[r²SCAN ΔSCF] W(110)/a-SiO₂/W(110) stack with 1.8 extra O atoms per nm², W atom (bonded to 1 O at 2.16 Å and 8 W at 2.63 to 3.20 Å; 3.2 Å from the defect's centre; in the electrode's outer plane) at a W vacancy (in the electrode's outer plane) in a stack (remark: atoms' shifts narrowly missed their lab check; one small model of the interface; the stack has a lower, rebuilt form): W 4f7/2 CEBE (zero at EF, scale calibrated to one measured line) = 30.91 eV, W 4f BE shift vs. the mean BE inside the defect-free electrode = -0.20 eV
[HSE06-D3(BJ)//r²SCAN+rVV10] hydroxylated β-Ga₂O₃ substrate, (010) face, OH site density 5.8 nm^-2 (terminal) and 5.8 nm^-2 (bridging), reaction O-H* + ZnCl2 → O-ZnCl* + HCl (first ligand exchange), 1.37 nm² cell (remark: r2SCAN+rVV10 missed its lab check on barriers; a higher saddle may lie on the way; a lower path may exist; the saddle covers only a later part of the step): activation barrier from the adsorbed state = 1.37 eV
[ωB97M-V//ωB97X-D3(BJ)] homogeneous gas-phase protolytic reaction between GeH(OCH₃)₃ and CH₃OH producing Ge(OCH₃)₄ and H₂: heat of reaction ΔH at 298 K = -37.8 kJ/mol, Gibbs free energy of reaction at 100 °C and 1 bar = -16.4 kJ/mol, Gibbs free energy of reaction at 200 °C and 1 bar = -10.2 kJ/mol, Gibbs free energy of reaction at 300 °C and 1 bar = -4.2 kJ/mol, Gibbs free energy of reaction at 400 °C and 1 bar = 1.6 kJ/mol
[LC-ωPBE-D3(BJ)/SMD//B3LYP-D4] aqueous-phase scission of the silicon–oxygen bond in Si(OH)₂F-OSiH₃ (a molecular model for SiO₂) by the OH⁻ ion, 6 further explicit waters, etchant at 1 mol/L, an alternative to the lowest path found, associative path (remark: this method missed its lab check): effective activation Gibbs energy at 25 °C (maximum rise above the lowest preceding minimum, reactants included) = 60.3 kJ/mol
[HSE06 hybrid DFT] wurtzite aluminum nitride (P6₃mc), Clᵢ (remark: a lower state may be missing; a charge may not be stable; a further charge may be stable; this method missed its lab check): maximum stable charge state = 1 e
[HSE06 on r²SCAN geometries] a-In-Ga-O (cation ratio In:Ga = 1:1), Ga atom (bonded to 5 O at 1.90 to 2.04 Å), defect-free, quenched sample 5 (remark: such values missed their lab check; a learned potential made the glass): quadrupole interaction constant C_Q of the ⁷¹Ga nucleus = 14.9 MHz
[harmonic transition-state theory on RPBE//rev-vdW-DF2] reaction H2* → 2 H* on Ru/Si-terminated CsCl-type RuSi(110) precovered with 8.2 Cl per nm², 0.97 nm² cell (remark: the layer rearranges into a higher form than its reference, and a lower one may exist; the layer has a lower arrangement that the search missed; the surface itself rearranges; the search may have missed a lower arrangement of the layer): log₁₀ of the forward rate constant kf (s⁻¹) at 200 °C = 5.0, log₁₀ of the forward rate constant kf (s⁻¹) at 300 °C = 6.4, log₁₀ of the forward rate constant kf (s⁻¹) at 400 °C = 7.3
[HSE06//r²SCAN+rVV10] initially bare (110) surface of rutile SnO₂ after exchanging 2.3 oxygen atoms per square nanometer for 2 fluorine atoms apiece, 1.29 nm² cell (remark: sensitive to the slab's thickness): E_vac(modified) − E_vac(unmodified), each relative to the potential deep in the slab = 0.85 eV
[HSE06 hybrid DFT] 4H-SiC (P63mc), C on Si's site next to Sc on Si's site, in its lowest form at each charge (remark: not checked against measurements): lowest principal value of the elastic dipole tensor for q = -1, EF = E_VBM (positive = expansive) = -3.6 eV, elastic dipole P_mid (intermediate eigenvalue, positive for outward expansion of the crystal), charge -1, EF = VBM = -2.1 eV, P1 in the -1 charge state for EF = Ev (elastic dipole principal values ordered P1 ≥ P2 ≥ P3, positive for dilatation of the crystal) = 3.8 eV
[r2SCAN meta-GGA] non-crystalline In–Ga–Zn oxide with [In]:[Ga]:[Zn] = 1:1:2, O atom (bonded to 1 In and 2 Zn; to 1 In and 3 Zn without the defect; 1.52 Å from the defect) at interstitial H (charge +1; as a hydroxyl; nearest metals Zn at 2.4 Å, Zn at 2.4 Å, Zn at 2.5 Å, In at 2.7 Å and Zn at 2.8 Å) (remark: such values missed their lab check; a learned potential made the glass; includes a lasting rearrangement of the glass): ¹⁷O NMR quadrupolar coupling parameter C_Q = 2.77 MHz, electric field gradient asymmetry parameter = 0.68
[r²SCAN on HSE06 geometries] ordered Hf₀.₅Zr₀.₅O₂ (Pc), Pt_Hf, polar orthorhombic phase, Hf and Zr in alternate (001) planes, charge -1, spin 1/2, about C1 symmetry, nucleus: Zr with 7 O at 2.03 to 2.28 Å, 3.22 Å from the atom with the most spin: atomic spin population (Voronoi partitioning) = -0.002 electrons
[transition-state theory with Eckart tunneling on PW6B95-D3(BJ)//ωB97X-D3(BJ)] bimolecular gas-phase exchange HfHF₃ + SiH₄ → HfH₂F₂ + SiH₃F (remark: not checked against measurements): log10 k at 100 °C (high-pressure limit, k in cm³ molecule⁻¹ s⁻¹) = -26.3, log10 k at 200 °C (high-pressure limit, k in cm³ molecule⁻¹ s⁻¹) = -23.5, log10 k at 300 °C (high-pressure limit, k in cm³ molecule⁻¹ s⁻¹) = -21.7, log10 k at 400 °C (high-pressure limit, k in cm³ molecule⁻¹ s⁻¹) = -20.4